Task: estimate the HSE06-D3//r2SCAN+rVV10 result for SiH2Cl2/GaN(10-10), clean surface (coverage 1.01 per nm², reacted: split into SiH2Cl (on Ga and N) and Cl (on Ga), 1 Si-Cl bond opened) (remark: not checked against measurements; other products may be lower).
Answer: reactive chemisorption energy, gas-phase reference (negative = exothermic) -3.54 eV

Q: What does r2SCAN+rVV10 give for the reaction Al* + 3 F* + 3 CH3OH(g) → Al vacancy + Al(OCH3)3(g) + 3 HF(g) at a top Al atom (originally bonded to 4 F and 2 O) on a-AlOF (for a reconstructed variant of the surface, lateral cell area 1.39 nm²) (remark: this method missed its lab check on which materials etch; one site of one small amorphous model)?
A: The overall reaction energy, normalised to the number of atoms removed is 7.14 eV.

Task: estimate the optB88-vdW//rev-vdW-DF2 result for SiI4 adsorbed on Si-terminated tetragonal MoSi2(112) (remark: the same calculation in rev-vdW-DF2 missed its lab check on binding energies; an adsorbate has partly split; some starts fell apart, so it may be short-lived).
Answer: ΔG_ads (harmonic approximation, 200 °C, 10 Pa) -0.92 eV, ΔG_ads (harmonic approximation, 300 °C, 10 Pa) -0.67 eV and ΔG_ads (harmonic approximation, 400 °C, 10 Pa) -0.42 eV

Q: What does r2SCAN give for an O atom (bonded to 3 In and 2 Ga; 3.25 Å from the defect) at an O vacancy holding one H (charge +1; as H on metal; the missing O was bonded to 2 In, 1 Ga and 1 Zn; nearest metals Ga at 2.0 Å, In at 2.3 Å, Zn at 2.3 Å, In at 2.4 Å and Zn at 3.3 Å) in a-InGaZnO4 (remark: not checked against measurements; a learned potential made the glass; without the cell's charged background, about 0.2 eV higher per unit of positive charge; with the core hole its sign may differ)?
A: The initial-state chemical shift of the O 1s binding energy from its mean in the defect-free film is 0.57 eV and the O 1s binding energy shift in the initial-state approximation, relative to the same atom without the defect is 0.12 eV.

Q: What does RPBE ΔSCF on r2SCAN+rVV10 geometries give for a surface Ni atom (bonded to 6 Al and 4 Ni, and to Mo of the adsorbate; 0.2 Å below the adsorbate-free surface's top heavy atom) beside intact adsorbed MoOCl4 on bare NiAl(110) (coverage 1.08 per nm²) (remark: its lab check passed, but had no case like this; may be in another magnetic state; at best metastable, as a reacted form is lower)?
A: The Ni 2p3/2 binding energy (referenced to the Fermi level, calibrated to one measured line) is 852.82 eV and the Ni 2p3/2 core-level shift with respect to the substrate line is -0.05 eV.

Task: estimate the PBEsol on rescaled r2SCAN geometries result for a free-standing 1.7 nm thick (001) film of TiSi2 (Fddd) (with a the shortest axis and c the longest, 8 atomic layers, with 5.1 O atoms/nm² adsorbed in an ordered layer on the top face, 300 K, current along [100]) (remark: not checked against measurements).
Answer: width-normalized ballistic conductance at ΔE_F = -0.2 eV 12.2 G₀/nm, width-normalized ballistic conductance at ΔE_F = -0.1 eV 11.8 G₀/nm, width-normalized ballistic conductance at ΔE_F = +0.1 eV 10.4 G₀/nm and width-normalized ballistic conductance at ΔE_F = +0.2 eV 10.9 G₀/nm

Task: estimate the r2SCAN+rVV10//rev-vdW-DF2 result for the reaction of adsorbed HI with adsorbed Cl to form adsorbed HCl and adsorbed I on rhodium (111) (remark: not checked against measurements; the slab's lower magnetic state isn't used).
Answer: reaction energy with each species adsorbed separately -0.53 eV

Task: estimate the scalar-relativistic r2SCAN result for an isolated neutral Ti atom (most stable of the spin-unrestricted solutions obtained) (remark: r2SCAN's free Ti atom has a configuration that isn't the lowest in CCSD(T)).
Answer: net number of unpaired spins 4 and highest occupied orbital energy -2.77 eV

Q: What does r2SCAN-D4//PBE0-D3(BJ) give for the gas-phase reaction Bi(OEt)3 → Bi(OH)(OEt)2 + C2H4 (remark: not checked against measurements)?
A: The enthalpy of reaction at 298 K is 59.2 kJ/mol.

Q: What does r2SCAN+rVV10//rev-vdW-DF2 give for the reaction Rh(acac)(CO)2(g) + Al(C2H5)3(g) → RhAl(s) + CH3CCC(CH3)O(g) + CH3CHO(g) + 2 C2H4(g) + 2 CO(g) + 2 H2(g) (acac: acetylacetonate) (remark: this method missed its lab check, putting depositions too far uphill)?
A: The ΔE_elec of reaction is 4.38 eV, the Δ_rG at 200 °C, p_i = 1 bar for every gas is -0.39 eV, the Δ_rG at 300 °C, p_i = 1 bar for every gas is -1.24 eV and the Δ_rG at 400 °C, p_i = 1 bar for every gas is -2.08 eV.

Q: What does harmonic transition-state theory on rev-vdW-DF2 give for the reaction cyclo[C(CH)CHCHCHCH]* → cyclo[CCHCHCHCH]* + CH* on Ni-terminated δ-Ni2Si(100) (axes b < a < c) (remark: this method missed its lab check on barriers)?
A: The log10 k_f(200 °C) in s⁻¹ is -7.4, the log10 k_f(300 °C) in s⁻¹ is -3.8, the log10 k_f(400 °C) in s⁻¹ is -1.3 and the log10 of the reverse rate coefficient in s⁻¹ per surface site at 300 °C, for unit coverages of the reacting species is 3.9.

Q: What does RPBE//rev-vdW-DF2 give for NBN* → BN* + N* on Ru(10-15) (remark: the barrier may be too low, as DFT didn't follow the whole path)?
A: The activation energy (E_a) relative to the adsorbed reactant state is 1.06 eV.

Q: What does scalar-relativistic r2SCAN give for an isolated neutral Li–N atom pair (lowest electronic state found, unrestricted calculation)?
A: The expectation value of the S² operator with the atoms 0.25 Å apart is 0.00, the expectation value of the S² operator with the atoms 0.3 Å apart is 0.00, the expectation value of the S² operator with the atoms 0.35 Å apart is 0.00, the expectation value of the S² operator with the atoms 0.4 Å apart is 0.00, the expectation value of the S² operator with the atoms 0.45 Å apart is 0.00 and the expectation value of the S² operator with the atoms 0.5 Å apart is 0.00.

Task: estimate the r2SCAN-D4//ωB97X-D3(BJ) result for the gas-phase dissociative electron attachment e⁻ + Mg(vinyl)2 → Mg(vinyl)⁻ + C2H3 (remark: not checked against measurements).
Answer: 0 K thermochemical threshold energy 1.91 eV

Q: What does scalar-relativistic PBE0 give for an isolated pair of neutral Cl and I atoms (lowest electronic state found, relative to the separate atoms) (remark: not checked against measurements)?
A: The interatomic potential energy U(r) at r = 0.6 Å is 958.2 eV, the interatomic potential energy U(r) at r = 0.7 Å is 575.3 eV, the interatomic potential energy U(r) at r = 0.8 Å is 363.6 eV, the interatomic potential energy U(r) at r = 0.9 Å is 241.9 eV, the interatomic potential energy U(r) at r = 1 Å is 163.7 eV and the interatomic potential energy U(r) at r = 1.1 Å is 111.5 eV.

Task: estimate the r2SCAN-D4//ωB97X-D3(BJ) result for an intermediate of the gas-phase ligand exchange Ni(EtCp)2 + AlH3 → NiH(EtCp) + AlH2(EtCp) (triplet spin state, new bonds formed and old bonds not yet broken) (remark: not checked against measurements).
Answer: enthalpy minus the summed enthalpies of the isolated reactants, all at 298 K -79.5 kJ/mol

Task: estimate the BEEF-vdW on rev-vdW-DF2 geometries result for an ordered monolayer of the sulfonic acid C6H6O3S (R-SO3H → RSO3* + ½ H2, R = phenyl) on unmodified tungsten (110) (surface density 3.54 molecules per nm², 1 in each cell) (remark: not checked against measurements).
Answer: reaction energy per molecule relative to the uncoated surface and gas-phase molecules (negative = favorable) -2.26 eV and bare-surface work function Φ_0 5.06 eV

Task: estimate the r2SCAN+rVV10 result for the reaction Si-CH3 + H2O → Si-OH + CH4 of one molecule with one Si-CH3 bond in porous low-k organosilicate glass (SiCOH) with two methyl groups per three Si atoms (simulated as Si27C18O45H54) (once the molecule has reacted with one 1.84 Å bond taken as typical, where the attacked silicon was bonded to 3 O and 1 C and the departing carbon to 3 H and 1 Si, making angles of 110°, 111° and 111° with the bond) (remark: the glass is a bond-switching model).
Answer: atoms-in-molecules (AIM) charge on the Si undergoing attack 3.26 e and AIM charge on the oxygen atom from the reactant molecule -1.43 e

Task: estimate the rev-vdW-DF2 result for the reaction MoI2* → MoI* + I* on Mo(321) (remark: this method missed its lab check; DFT didn't follow the whole path).
Answer: activation energy (E_a) relative to the adsorbed reactant state 0.23 eV

Q: What does ωB97M-V/SMD//B3LYP-D4 give for the aqueous cleavage of the In-O bond of In(OH)F(H2O)-OIn(OH)2(H2O) (a cluster model of In2O3) by F⁻ (3 further explicit waters, etchant at 1 mol/L, a path on which the metal first binds the new group) (remark: this method missed its lab check; includes the metal's uptake of water; the metal may hold too few waters; forms with a further bridge, which can be much lower, were left out)?
A: The electronic energy of the reactant complex relative to the isolated reactants is -132.2 kJ/mol, the relative electronic energy of TS1 (In–F bond forming, separated reactants = 0) is -101.6 kJ/mol, the electronic energy of the intermediate (bond intact, new non-water ligand on the metal) relative to separated reactants is -142.8 kJ/mol, the E_el(TS2, In–O cleavage) − E_el(separated reactants) is -100.3 kJ/mol and the product complex (PC) electronic energy relative to infinitely separated reactants is -101.9 kJ/mol.

Q: What does r2SCAN give for an In atom (bonded to 5 O and 1 H; to 5 O without the defect; 1.87 Å from the defect) at interstitial H (charge -1; as H on metal; nearest metals Zn at 1.7 Å, In at 1.9 Å, Zn at 2.6 Å, Zn at 2.8 Å and Zn at 3.2 Å) in non-crystalline In-Zn oxide of metal composition In:Zn = 1:3 (remark: not checked against measurements; a learned potential made the glass; usually not the lowest form at this charge; without the cell's charged background, about 0.2 eV higher per unit of positive charge; with the core hole its sign may differ)?
A: The initial-state chemical shift of the In 1s binding energy from its mean in the defect-free film is 0.23 eV and the In 1s binding energy shift in the initial-state approximation, relative to the same atom without the defect is 0.17 eV.

Q: What does r2SCAN give for an O atom (bonded to 1 In and 2 Ga; 3.67 Å from the defect) at interstitial H (charge -1; as a hydroxyl; nearest metals Zn at 2.2 Å, Ga at 2.5 Å, Ga at 2.7 Å, In at 2.8 Å and Ga at 3.0 Å) in amorphous In-Ga-Zn oxide (In:Ga:Zn = 1:3:2) (remark: such values missed their lab check; a learned potential made the glass; it may ionize in a larger cell; metals trap two of the electrons, and in HSE06 such forms are almost never as stable as charge +1; includes a lasting rearrangement of the glass)?
A: The ¹⁷O quadrupole coupling C_Q (eQV_zz/h) is 5.66 MHz and the electric field gradient asymmetry parameter is 0.39.

Task: estimate the PBEsol result for randomly placed Al vacancies in CuAl (C2/m) (6.0 per 100 lattice sites, or 12% of the Al sites).
Answer: typical Al–Al nearest-neighbor distance 2.82 Å, typical d_NN(Al→Cu) 2.44 Å and typical Cu–Cu nearest-neighbor distance 2.50 Å

Task: estimate the ωB97X-D3(BJ) result for the product complex of the gas-phase reaction Si(OCH3)3(CH2CH2CH3) + B(OH)(OSiH3)2 → Si(OCH3)2(CH2CH2CH3)(OB(OSiH3)2) + CH3OH (singlet; second reactant: a molecular model of boron's hydroxyl; surface modeled: silica).
Answer: length of the Si–O bond that is cleaved in the reaction 3.57 Å, Mayer bond order for the silicon–oxygen bond that undergoes cleavage in the reaction 0.00, length of the H–O bond that is cleaved in the reaction 2.65 Å, Mayer bond order for the hydrogen–oxygen bond that undergoes cleavage in the reaction 0.00, r_Si–O (bond formed during the reaction) 1.64 Å and MBO of the Si–O bond that forms in the reaction 1.12

Task: estimate the ωB97M(2)//PBE0-D3(BJ) result for the gas-phase reaction cyclo[C(CH2CH3)CH2CH2CHCHCH] → cyclo[C(CH2)CH2CH2CHCHCH] + CH3.
Answer: enthalpy of reaction at 298 K 294.0 kJ/mol

Q: What does LDA give for wurtzite ZnO with Sn on 4.17% of the cation sites and compensating vacancies on 4.17% of the cation sites (stress-free, one quasi-random Zn44Sn2O48 cell) (remark: the same calculation in r2SCAN+rVV10 missed its lab check; the gap is narrow, which makes responses unsure)?
A: The high-frequency relative permittivity ε_∞ perpendicular to c is 5.24 and the electronic contribution-only relative permittivity ε_∞,33, 3 ∥ c is 5.22.

Q: What does PBEsol on r2SCAN geometries give for vacancy-assisted Mo migration in diniobium nitride (No. 162) (substituting for Nb, as a complex with a vacant Nb site) (remark: not checked against measurements)?
A: The binding energy of the solute–vacancy pair (positive values mean binding) is 0.18 eV.

Task: estimate the r2SCAN+rVV10 result for t-HfO2:Dy (P42/nmc) with 6.25% Dy on the cation sublattice and 1.56% charge-compensating V_O on the O sublattice (fully relaxed Hf30Dy2O63 supercell, one special quasi-random structure) (remark: not checked against measurements).
Answer: average ion-clamped dielectric constant ε_∞ 4.73

Q: What does ωB97M-V//PBE0-D3(BJ) give for the gas-phase reaction SiMe3(OCH2CF3) → SiMe3 + OCH2CF3 (remark: not checked against measurements)?
A: The bond-breaking enthalpy at 298 K is 505.2 kJ/mol, the Gibbs free energy change of the reaction at 298 K and 1 bar is 449 kJ/mol, the Gibbs free energy change of the reaction at 500 K and 1 bar is 409 kJ/mol and the Gibbs free energy change of the reaction at 700 K and 1 bar is 369 kJ/mol.

Q: What does harmonic transition-state theory on rev-vdW-DF2 give for the reaction NbCp2* + H* → Nb(Cp)* + CpH* on Si-terminated NbSi2(10-12) (remark: this method missed its lab check on barriers; a lower path, on which other bonds change too, may exist; the barrier may be far too high, as the path may not begin at the reactant's lowest pose; only an estimate, as no saddle converged)?
A: The log10 of the site-normalized forward rate constant in s⁻¹ at unit coverages, 200 °C is -2.8, the log10 of the site-normalized forward rate constant in s⁻¹ at unit coverages, 300 °C is 0.0, the log10 of the site-normalized forward rate constant in s⁻¹ at unit coverages, 400 °C is 2.0 and the log10 of the reverse rate coefficient in s⁻¹ per surface site at 300 °C, for unit coverages of the reacting species is -8.9.

Task: estimate the RPBE at r2SCAN's lattice result for a H interstitial complexed with interstitial O in alpha-quartz silica (No. 154) (charge state -1, C1 symmetry).
Answer: bond length r(H–O) in the defect centre 0.963 Å, H···A distance (A = nearest acceptor faced by the defect H, here O) 2.158 Å and shortest O–Si bond length at the defect 1.594 Å

Task: estimate the r2SCAN + T-matrix and Boltzmann transport result for a P interstitial in zinc-blende boron nitride (q = +3, defect density 1×10²⁰ cm⁻³, without phonon-carrier scattering) (remark: this method missed its lab check on dopants that give free carriers; the defect's scattering is probably a little low).
Answer: κ_ph at T = 200 K 526 W/mK, κ_ph at T = 400 K 233 W/mK and κ_ph at T = 600 K 193 W/mK